Calculated properties

| compound | system | method | remark | result |
|---|---|---|---|---|
| CH<sub>2</sub>CHCHCH on Mo(110) | - | RPBE//rev-vdW-DF2 | the same calculation in rev-vdW-DF2 missed its lab check | ΔE<sub>form</sub> (ref. CH<sub>4</sub>(g) and H<sub>2</sub>(g)) 3.77 eV |
| interstitial H near the interface of SiO2 on Si(001) under 1.5% biaxial compression | 0.5 Å into the amorphous SiO2 from interface 1, bonded to 1 Si at charge +1, bonded to 1 Si at charge -1, Fermi level at the VBM of Si, against H2 molecules | hybrid DFT (HSE06) | one site in one model; not checked against measurements | E<sub>f</sub> (q = +1) -0.61 eV |
| WO<sub>2</sub>(C<sub>2</sub>H<sub>4</sub>)Cl on W(110) | - | optB88-vdW//rev-vdW-DF2 | the same calculation in rev-vdW-DF2 missed its lab check; some starts fell apart, so it may be short-lived | formation energy w.r.t. W(s) + CH<sub>4</sub>(g) + HCl(g) + H<sub>2</sub>O(g) + H<sub>2</sub>(g) -2.89 eV |
| substitutional F at the O site in amorphous InGaZnO<sub>4</sub> | O site coordinated by one Zn (1.97 Å), one Ga (2.01 Å) and two In (2.11, 2.54 Å) in the pristine host, Fermi level at CBM, relative to ½F<sub>2</sub> and ½O<sub>2</sub> | hybrid DFT (HSE06) | a learned potential made the glass; not checked against measurements; one site in one model; includes a lasting rearrangement of the glass; a lower form of another sort isn't counted | E<sub>f</sub> (q = -1) 0.51 eV |
| Co(CH<sub>2</sub>CHCH)(CO)<sub>3</sub> on Co/Si-terminated CoSi(100) in the presence of preadsorbed CO (3.8 × 10¹⁴ cm⁻²) | surface cell area 1.56 nm² | rev-vdW-DF2 | this method missed its lab check on clean surfaces | E<sub>form</sub> using solid Co and CH<sub>4</sub>, H<sub>2</sub>O and H<sub>2</sub> gases as references 6.90 eV; ΔΔE_ads vs. clean surface (positive = weaker binding) -0.07 eV |
| atomic O adsorbed on Ru(0001) precovered with 1.3 PhEt per nm² | 1.59 nm² cell, PhEt: ethylbenzene | rev-vdW-DF2 | this method missed its lab check on clean surfaces | ΔE<sub>form</sub> (ref. H<sub>2</sub>O(g) and H<sub>2</sub>(g)) -0.66 eV |
| Al(CH<sub>3</sub>)<sub>3</sub>I on Al-terminated θ-CuAl<sub>2</sub>(001) | - | r2SCAN+rVV10//rev-vdW-DF2 | the same calculation in rev-vdW-DF2 missed its lab check; some starts fell apart, so it may be short-lived | E<sub>form</sub> using solid Al and CH<sub>4</sub>, HI and H<sub>2</sub> gases as references -0.43 eV |
| C2H5 adsorbed on Rh(211) | - | rev-vdW-DF2 | this method missed its lab check | ΔE<sub>form</sub> (ref. CH<sub>4</sub>(g) and H<sub>2</sub>(g)) 0.59 eV |